CCHCHCCHO* → CCHCHCCO* + H* on Rh(211); rev-vdW-DF2 (remark: this method missed its lab check); intrinsic activation energy of the surface step, from the adsorbed reactant 0.83 eV
CH₃Cl(ads) → CH₃(ads) + Cl(ads) on hexagonal MoSi₂(10-11) (Si termination); rev-vdW-DF2 (remark: this method missed its lab check); intrinsic activation energy of the surface step, from the adsorbed reactant 0.96 eV; transition-state energy relative to the gas-phase reactant 0.60 eV
bond scission in SiHN(CH₃)₂* to give N(CH₃)₂* and SiH* on ZrSi₂(021) with Si termination (axis convention c < a < b); r2SCAN+rVV10//rev-vdW-DF2 (remark: the same calculation in rev-vdW-DF2 missed its lab check); intrinsic activation energy of the surface step, from the adsorbed reactant 0.43 eV
reaction Ru(PhEt)(chd)* → Ru(cyclo[CH2CHCHCHCHCH])(PhEt)* + H* on Ru(0001) precovered with 10.1 H per nm², 1.59 nm² cell, PhEt: ethylbenzene, chd: 1,3-cyclohexadiene; optB88-vdW//rev-vdW-DF2 (remark: the same calculation in rev-vdW-DF2 missed its lab check on clean surfaces' barriers; the search may have missed a lower arrangement of the layer); intrinsic activation energy of the surface step, from the adsorbed reactant 1.05 eV; E_TS(covered) − E_TS(clean), both relative to the gas phase 0.34 eV
the reaction Ti(C2H4)Br3* → TiBr3* + C2H4* on Al-terminated Al3Ti(110); rev-vdW-DF2 (remark: this method missed its lab check); intrinsic activation energy of the surface step, from the adsorbed reactant 0.53 eV
the reaction CH3CH2CH2* → CH3CHCH2* + H* on Al-terminated θ-CuAl2(001); RPBE//rev-vdW-DF2; intrinsic activation energy of the surface step, from the adsorbed reactant 1.20 eV
the reaction MoO2Cl2* → MoO2Cl* + Cl* on Mo/N-terminated β-Mo2N(001); r2SCAN+rVV10//rev-vdW-DF2 (remark: the same calculation in rev-vdW-DF2 missed its lab check; it probably has a faster way to split; the top lies below the separated reactants or products); intrinsic activation energy of the surface step, from the adsorbed reactant 0.37 eV; transition-state energy relative to the gas-phase reactant -5.67 eV
Ti(CH₃)(NH)Cl₃(a) → Ti(CH₃)Cl₃(a) + NH(a), TiN(100), N/Ti termination; optB88-vdW//rev-vdW-DF2 (remark: the same calculation in rev-vdW-DF2 missed its lab check; the barrier may be too low, as DFT didn't follow the whole path); intrinsic activation energy of the surface step, from the adsorbed reactant 1.96 eV